Calculated properties

We ran a mean-field microkinetic model on r²SCAN+rVV10//rev-vdW-DF2 (worse than guessing on published processes) on thermal W ALD on W(110) with W((CH₃)₃CN)2(N(CH₃)₂)2 as the precursor and then Zn(C₂H₅)₂ as the co-reactant (doses: 10 Pa for 2 s then 100 Pa for 10 s, with 5 s purges) (remark: this model missed its lab check; the model has no sink for the precursor's carbon, so any that stays limits growth; the cycles deposit an excess of the co-reactant's metal, with solid C favoured; not yet steady; the outcome rests on a by-product's vapour pressure, which is very unsure) and found that its net W deposition per ALD cycle at 200 °C is 0.00 atoms/nm².